First-principles data

Y3Ni2Ru [P4/mmm, #123] | r²SCAN | average Bader volume per Y atom 15.2 Å3 | average Bader volume per Ni atom 22.3 Å3 | average Bader volume per Ru atom 25.3 Å3
Rb3U3Ge2O13 [P-62c] | r²SCAN+U | average Bader volume per Rb atom 25.5 Å3 | average Bader volume per U atom 15.7 Å3 | average Bader volume per Ge atom 7.9 Å3 | average Bader volume per O atom 16.6 Å3